Within ωB97X-D3(BJ), gaseous CoH2F⁻ (quartet, anion of: fluorodihydridocobalt) (remark: a structure keeps a stray imaginary mode) is found to have a distance between the central Co atom and a coordinating H atom of 1.663 angstrom, a distance between Co and F of 1.869 angstrom, a bond angle ∠(F–Co–H) of 118 ° and a ∠H–Co–H of 123 °.
gaseous CoH(CO)2 (name: dicarbonylhydridocobalt) was studied in ωB97X-D3(BJ), where its distance between Co and H equals 1.586 angstrom, its center-to-ligand d_min(Co–C) equals 1.880 angstrom, its maximum centre-to-ligand Co–C distance equals 1.898 angstrom, its ∠C–Co–C equals 103 °, its C-Co-H bond angle (min.) equals 102 ° and its widest C–Co–H angle equals 154 °.